We ran PBEsol on Pd substituting for Pt (site 1 of 4) in Pt2Cu (space group P3m1) (1 in 24) and found that its density of states within about 0.4 eV of the Fermi level is 0.834 states/eV per atom.

When Mg₆TeSe₅ (space group C2/m) is calculated with HSE06, the bulk modulus is 63 GPa.

We ran Hartree-Fock on a Taᵢ× center in Ag₃TaSe₂Te₂ (space group Cmm2) (32 atoms/cell) (remark: doubtful) and found that its theoretical widest gap near the Fermi level is 6.115 eV.

We ran r2SCAN+SOC on a Va_Hf× center in SrHfZr₂N₄ (space group R3m) (32 atoms/cell) and found that its density of states within about 0.4 eV of the Fermi level is 0.178 states/eV per atom.

We ran PBEsol on BaY2SeS2 (space group C2/m) and found that its volume is 24.2 Å³ per atom.

When Sc₅GeSe₅ (space group C2/m) is calculated with PET-OMat-S (machine-learned potential), the formation energy is -1.56 eV per atom.

When Sn₄MgZnO₆ (space group Pm) is calculated with PBEsol, the volume is 18.4 Å³ per atom.

We ran r2SCAN+rVV10 on Br substituting for Fe (site 2 of 2) in FeSi2 (space group Cmce) (1 in 16) and found that its net spin moment of the cell is 1 μB and its largest spin moment on one atom is 0.508 μB.

We ran r2SCAN on La₁₀Ag₈ZnCu (space group I4/mmm) and found that its density is 7.247 g/cm³, its mean distance to the nearest neighbour is 3.271 Å, its lattice constant a is 5.364 Å, its lattice constant c is 37.93 Å, its mean distance from Cu to its 8 nearest neighbours is 3.210 Å and its mean distance from Zn to its 8 nearest neighbours is 3.210 Å.

We ran PBEsol on a Pd_Ir center in Ir₂Co₃ (space group I4/mmm) (1 out of 10) and found that its substitution energy is 0.27 eV.

When an Alᵢ× center in Ti₂AlSn (space group P4/mmm) (32 atoms/cell) is calculated with HSE06, the density of states within about 0.4 eV of the Fermi level is 0.482 states/eV per atom.

We ran r2SCAN+rVV10 on a Nb_Ti center (6-fold site) in Ti₂Ni (space group Fd3̄m) (1 out of 16) and found that its density of states within about 0.4 eV of the Fermi level is 1.242 states/eV per atom.

We ran r2SCAN+rVV10 on an isolated sheet of Sb₂STe₂ (space group Pm) (1 ML) (remark: doubtful) and found that its ionization potential is 5.48 eV.

We ran vdW-DF3-opt1 on ZnCdHgS₃ (space group Cc) (remark: doubtful: it includes the strain energy of another functional's geometry) and found that its formation energy is -0.61 eV per atom.

When the (001) surface of metallic rhodium (Rh) (slab thickness = 13.2 Å) is calculated with optB88-vdW, the density of states within about 0.2 eV of the Fermi level is 1.435 states/eV per atom.

We ran r2SCAN on a neutral As vacancy (next to 5 Sc and 1 Ti) in Sc4TiAs5 (space group I4/m) (40-atom cell) and found that its density of states within about 0.4 eV of the Fermi level is 0.374 states/eV per atom.

We ran r2SCAN on NbNiCuAl (space group I-4m2) and found that its density is 7.432 g/cm³, its mean distance to the nearest neighbour is 2.599 Å and its mean distance from Nb to its 8 nearest neighbours is 2.600 Å.

When CoPTe (space group Pmn2₁) is calculated with SG4, the density of states within about 0.4 eV of the Fermi level is 0.295 states/eV per atom.

We ran TPSS on an Ir_Ru center in FeSi-type ruthenium monosilicide (1 out of 16) (remark: doubtful: the smearing may have much effect on the result) and found that its net spin moment of the cell is 0.001 μB and its largest spin moment on one atom is 0.000 μB.

We ran r2SCAN+D3(BJ)-ATM on C substituting for N in Ti4ZnInN2 (space group P-6m2) (1 in 8) and found that its substitution energy is 1.66 eV.

We ran HSE06 on an Ag₂ZnF₅(001) slab (space group Cmcm) (slab thickness = 15.9 Å) and found that its density of states within about 0.2 eV of the Fermi level is 0.390 states/eV per atom.

When a Hᵢ× center in Ga₅AlSn (space group P4/mmm) (28-atom cell, chemical potentials of the pure elements) is calculated with LDA (remark: doubtful: it includes the strain energy of another functional's geometry), the formation energy is 1.12 eV.

When a NiCu(101̄1) slab (space group R3̄m) (slab thickness = 6.4 Å) is calculated with PBEsol, the surface energy is 2.21 J/m².

When a Mg₅Y(101) slab (space group P4/mmm) (slab thickness = 6.7 Å) is calculated with r2SCAN+D3(BJ), the surface energy is 1.06 J/m².

We ran HSE06 on Ga2AlSb3 (space group Pmm2) and found that its theoretical widest gap near the Fermi level is 1.036 eV and its theoretical gap between filled and empty levels is 1.036 eV.

When a Va_N× center in Ta₂WN₃ (space group P3) (36 atoms/cell) is calculated with PBEsol, the density of states within about 0.4 eV of the Fermi level is 0.341 states/eV per atom.

When a Sn_Al center (site 4 of 4) in WMoPtAl₉ (space group P312) (1 out of 27) is calculated with r2SCAN, the density of states within about 0.4 eV of the Fermi level is 0.404 states/eV per atom.

We ran LDA on CuHg₂GaS₄ (space group I4̄) and found that its theoretical gap between filled and empty levels is 0.000 eV.

We ran HSEsol on Zr₅N₅O₂ (space group C2/m) and found that its density of states within about 0.4 eV of the Fermi level is 0.082 states/eV per atom.

When LuWO4Cl (space group P-1) is calculated with HSE06, the theoretical widest gap near the Fermi level is 4.706 eV and the theoretical gap between filled and empty levels is 4.706 eV.

We ran HSE12 on the (11-20) surface of RhPtCu2 (space group R3m) (4.0 Å film) and found that its density of states within about 0.2 eV of the Fermi level is 0.181 states/eV per atom.

When an Ag_Ni center in Ni₂As (space group Fm3̄m) (1 out of 16) is calculated with mBEEF, the density of states within about 0.4 eV of the Fermi level is 0.784 states/eV per atom.